Calculated properties

compound; method; remark; reaction threshold energy from thermochemistry at 0 K [eV]
gas-phase ion-pair process e⁻ + Hf(GeH3)Cl3 → HfCl3⁺ + GeH3⁻ + e⁻; PBE0-D3(BJ)//ωB97X-D3(BJ); not checked against measurements; 8.80